First-principles data

Compound & Symmetry & Method & Result \\
\hline
VGe & P213 & DFT (r2SCAN) & bare conduction-electron plasma energy Ep 3.45 eV; lowest bulk plasmon energy 19.75 eV; solar absorptivity of the opaque material 46 %; daylight transmission at 10 nm thickness 22 %; mean ε2 over 800–2500 nm (interband only, no Drude term) 32 \\
intermetallic Sc4Ir5In & P4/mmm, tetragonal & DFT (r2SCAN) & bare conduction-electron plasma energy Ep 2.33 eV; smallest eigenvalue of the unscreened plasma frequency tensor 0.89 eV; lowest bulk plasmon energy 13.11 eV; LSPR quality factor −ε′/ε″ (λ = 633 nm) 0.34; solar absorptivity of the opaque material 41 %; daylight transmission at 10 nm thickness 34 % \\
nickel tin telluride Ni2SnTe3 & P-3m1, trigonal & r2SCAN+rVV10 & bare conduction-electron plasma energy Ep 3.97 eV; smallest eigenvalue of the unscreened plasma frequency tensor 3.33 eV; lowest bulk plasmon energy 17.55 eV; LSPR quality factor −ε′/ε″ (λ = 633 nm) 0.46; solar absorptivity of the opaque material 35 %; daylight transmission at 10 nm thickness 25 % \\
ScMgNi & I4mm & DFT (r2SCAN) & bare conduction-electron plasma energy Ep 4.73 eV; smallest eigenvalue of the unscreened plasma frequency tensor 4.60 eV; lowest bulk plasmon energy 12.47 eV; LSPR quality factor −ε′/ε″ (λ = 633 nm) 0.12; solar absorptivity of the opaque material 42 %; daylight transmission at 10 nm thickness 36 % \\
Y4MgAgZn2 & R-3m & DFT (r2SCAN) & bare conduction-electron plasma energy Ep 2.97 eV; smallest eigenvalue of the unscreened plasma frequency tensor 2.92 eV; lowest bulk plasmon energy 11.93 eV; solar absorptivity of the opaque material 46 %; daylight transmission at 10 nm thickness 29 %; width of the hyperbolic region 0.00 eV \\
intermetallic Ba2ZnGa2 & Immm, orthorhombic & DFT (r2SCAN) & bare conduction-electron plasma energy Ep 2.99 eV; smallest eigenvalue of the unscreened plasma frequency tensor 1.03 eV; lowest bulk plasmon energy 9.34 eV; solar absorptivity of the opaque material 52 %; daylight transmission at 10 nm thickness 34 %; width of the hyperbolic region 0.35 eV \\
intermetallic Sc2RhAl & P4/mmm, tetragonal & DFT (r2SCAN) & bare conduction-electron plasma energy Ep 4.59 eV; smallest eigenvalue of the unscreened plasma frequency tensor 4.35 eV; lowest bulk plasmon energy 13.47 eV; solar absorptivity of the opaque material 46 %; daylight transmission at 10 nm thickness 23 %; width of the hyperbolic region 0.00 eV \\
intermetallic BaMg4In2 & R-3m, rhombohedral & DFT (r2SCAN) & bare conduction-electron plasma energy Ep 3.60 eV; smallest eigenvalue of the unscreened plasma frequency tensor 2.79 eV; lowest bulk plasmon energy 10.12 eV; LSPR quality factor −ε′/ε″ (λ = 633 nm) 0.11; solar absorptivity of the opaque material 40 %; daylight transmission at 10 nm thickness 19 % \\
intermetallic Ru2HfIn & Fm-3m, cubic & DFT (r2SCAN) & bare conduction-electron plasma energy Ep 4.16 eV; lowest bulk plasmon energy 13.96 eV; solar absorptivity of the opaque material 49 %; daylight transmission at 10 nm thickness 27 %; mean ε2 over 800–2500 nm (interband only, no Drude term) 19 \\
intermetallic Zr6TaRh5 & Immm, orthorhombic & DFT (r2SCAN) & bare conduction-electron plasma energy Ep 3.66 eV; smallest eigenvalue of the unscreened plasma frequency tensor 3.21 eV; lowest bulk plasmon energy 11.90 eV; LSPR quality factor −ε′/ε″ (λ = 633 nm) 0.30; solar absorptivity of the opaque material 36 %; daylight transmission at 10 nm thickness 22 % \\
Ti3AuO & Cmcm & DFT (r2SCAN) & bare conduction-electron plasma energy Ep 2.54 eV; smallest eigenvalue of the unscreened plasma frequency tensor 1.68 eV; lowest bulk plasmon energy 14.19 eV; LSPR quality factor −ε′/ε″ (λ = 633 nm) 0.07; solar absorptivity of the opaque material 42 %; daylight transmission at 10 nm thickness 21 % \\
scandium nickel germanide Sc2Ni3Ge & P6_3/mmc, hexagonal & DFT (r2SCAN) & bare conduction-electron plasma energy Ep 3.03 eV; smallest eigenvalue of the unscreened plasma frequency tensor 2.33 eV; lowest bulk plasmon energy 15.86 eV; LSPR quality factor −ε′/ε″ (λ = 633 nm) 0.05; solar absorptivity of the opaque material 41 %; daylight transmission at 10 nm thickness 22 % \\
NiAs-type CoS & - & DFT (r2SCAN) & bare conduction-electron plasma energy Ep 2.68 eV; lowest bulk plasmon energy 22.75 eV; solar absorptivity of the opaque material 47 %; daylight transmission at 10 nm thickness 29 %; mean ε2 over 800–2500 nm (interband only, no Drude term) 35 \\
LaPt4In4 & P63/mmc & DFT (r2SCAN) & bare conduction-electron plasma energy Ep 4.93 eV; smallest eigenvalue of the unscreened plasma frequency tensor 3.25 eV; lowest bulk plasmon energy 12.27 eV; LSPR quality factor −ε′/ε″ (λ = 633 nm) 0.36; solar absorptivity of the opaque material 38 %; daylight transmission at 10 nm thickness 32 % \\
CaLa2Zn9 & R-3m & DFT (r2SCAN) & bare conduction-electron plasma energy Ep 4.45 eV; lowest bulk plasmon energy 11.81 eV; LSPR quality factor −ε′/ε″ (λ = 633 nm) 0.47; solar absorptivity of the opaque material 30 %; daylight transmission at 10 nm thickness 21 %; width of the hyperbolic region 0.00 eV \\
CrMn2Zn & Fm-3m & DFT (r2SCAN) & bare conduction-electron plasma energy Ep 4.72 eV; lowest bulk plasmon energy 14.52 eV; solar absorptivity of the opaque material 45 %; daylight transmission at 10 nm thickness 39 %; mean ε2 over 800–2500 nm (interband only, no Drude term) 29 \\